DFT results

polar orthorhombic (Pca21) HfO₂ with Nd on 6.25% of the cation sites and compensating vacancies on 1.56% of the O sites, (111) film, -2% epitaxial strain, one Hf₃₀Nd₂O₆₃ SQS supercell by DFT (r2SCAN) (remark: not checked against measurements; 4f levels left out) -> calculated E_g (counting any defect levels) 4.24 eV
non-polar orthorhombic (Pbcn) HfO2 with Y on 12.5% of the cation sites and Ta on 12.5% of the cation sites, stress-free, one quasi-random Hf24Y4Ta4O64 cell by HSE06 on r²SCAN+rVV10 geometries (remark: not checked against measurements) -> calculated E_g (counting any defect levels) 5.85 eV
Al,Ce-codoped t-ZrO₂ (P42/nmc) with 6.25% Al and 3.12% Ce on the cation sublattice and 1.56% of O sites vacant for charge compensation, zero stress, one Zr₂₉Al₂CeO₆₃ special quasirandom structure (SQS) by DFT (LDA) (remark: not checked against measurements) -> calculated E_g (counting any defect levels) 2.30 eV
(101̄0) 180° domain wall in wurtzite CuI, zigzag inversion domain boundary IDB* by HSE06 on r²SCAN+rVV10 geometries (remark: not checked against measurements; small changes of the gap are unreliable) -> calculated E_g (of a single domain, on the supercell's k-mesh) 2.64 eV, calculated E_g (with the walls, on the supercell's k-mesh) 2.60 eV, valence-band offset relative to a single domain -0.06 eV, conduction band edge energy referenced to the single-domain conduction band edge -0.09 eV
BaTiO₃ crystallized in a perovskite lattice, (111) thin film, +2% in-plane biaxial strain, Cm symmetry by HSE06 on r²SCAN+rVV10 geometries (remark: not checked against measurements) -> calculated E_g 4.05 eV
5-layer stack of BN in Ab Bc Ab Ba Ac stacking, stacking notation starts at the bottom, capitals mark anions by HSE06 on r²SCAN+rVV10 geometries (remark: not checked against measurements) -> calculated E_g 5.64 eV
rs-Al₀.₇₅Sc₀.₂₅N with 8.33 cation% Y, zero stress, one Al₃₂Sc₁₂Y₄N₄₈ special quasirandom structure (SQS) by DFT (r2SCAN) (remark: the same calculation in HSE06 missed its lab check) -> calculated E_g (counting any defect levels) 1.61 eV
single layer of SnS-type GeSe, zigzag strain: +4%, armchair axis: fixed, ions relaxed, initial structure: polar by DFT (LDA) (remark: not checked against measurements; another form is lower than the polar one) -> calculated E_g 0.93 eV
ZrO₂ in the monoclinic P21/c structure, Y content 6.25% of cation sites, oxygen-vacancy content 1.56% compensating and 3.12% uncompensated, per oxygen site, zero stress, one Zr₃₀Y₂O₆₁ special quasirandom structure (SQS) by r²SCAN+rVV10 (remark: not checked against measurements) -> calculated E_g (counting any defect levels) 1.49 eV
(Zn, Nb)-codoped w-GaN with Zn on 16.7% and Nb on 8.33% of cation sites, no applied stress, one quasirandom Ga₃₆Zn₈Nb₄N₄₈ supercell, single-domain homogeneous reversal by way of the h-BN-type structure by HSE06 on r²SCAN+rVV10 geometries -> calculated E_g (at the transition state) 1.93 eV
Ruddlesden-Popper phase Ca₂TiO₄, (001) film, ε_biaxial = -2%, SG Pbca by DD-PBE0 on r²SCAN+rVV10 geometries (remark: not checked against measurements) -> calculated E_g 4.39 eV
tetragonal (P42/nmc) ZrO2 with Ba on 9.38% of the cation sites and compensating vacancies on 4.69% of the O sites, stress-free, one quasi-random Zr29Ba3O61 cell by DFT (r2SCAN) (remark: not checked against measurements; the tetragonal cell is distorted, and is tetragonal only on average) -> calculated E_g (counting any defect levels) 4.12 eV